Formula & Case & Method & Remark & Binding energy of occupied level 7, counted from the highest, with levels of like energy grouped [eV] & Binding energy of occupied level 8, counted from the highest, with levels of like energy grouped [eV] & Binding energy of occupied level 9, counted from the highest, with levels of like energy grouped [eV] & Binding energy of occupied level 10, counted from the highest, with levels of like energy grouped [eV] & Binding energy of occupied level 11, counted from the highest, with levels of like energy grouped [eV] & Binding energy of occupied level 12, counted from the highest, with levels of like energy grouped [eV] \\
\hline
gaseous CClBr2 & name: dibromochloromethyl radical & G0W0@ωB97X-D3(BJ)//ωB97X-D3(BJ) & not checked against measurements & 12.3 & 13.8 & 14.8 & 15.5 & 15.8 & 19.2 \\